Computed values

With r2SCAN shifted to the HSE06 gap, we obtain for Al$_2$Sn$_2$S$_5$ (space group Pna2$_1$) a n (E ∥ a, λ = 589 nm) of 2.79, a refractive index for 589 nm light polarised parallel to the b-axis of 2.92 and a refractive index along the c axis at 589 nm of 3.06.
Calculations on Ni$_3$Zn (space group I4/mmm) with r2SCAN yield a D(E$_F$) of 0.78 per eV per atom.
With r2SCAN, we obtain for SrNiPtGa$_2$ (space group P4/nmm) a bare intraband plasma frequency ħω_p of 4.76 eV, a minimum unscreened plasma energy over polarizations of 3.26 eV, a lowest plasmon energy of 12.95 eV, a −ε′/ε″ (633 nm) of 0.67, an α$_s$ (opaque sample) of 34 % and a daylight transmittance of a 10 nm film of 32 %.
With r2SCAN + SOC, we obtain for Pb$_2$(AsF$_6$)(HF$_2$)F$_2$ (space group P$\bar{1}$) a VB spin splitting of 0.00 meV, a spin-splitting parameter α of the valence band of 0.00 eV Å, a spin-orbit-induced spin splitting in the conduction band of 0.00 meV and a conduction-band spin-splitting coefficient α of 0.00 eV Å.